DFT results

| Crystal | Space group | Case | Method | Perpendicular strain ε_⊥ along the (001) normal [%] |
|---|---|---|---|---|
| tetragonal ScRuZn5 | #123 | (001) biaxial strain, ε = -2.4% | DFT-r2SCAN | 3.458 |
| YbScRh2Te2 | P-4m2 | +1% biaxial strain in the (001) plane | DFT-r2SCAN | -0.781 |
| tetragonal HgCoC4N4Se4 | #82 | (001) biaxial strain, ε = -0.8% | DFT-HSE06 | 1.063 |
| tetragonal La2Hf2O5Se2 | #139 | (001) biaxial strain, ε = +0.75% | DFT-r2SCAN | -0.775 |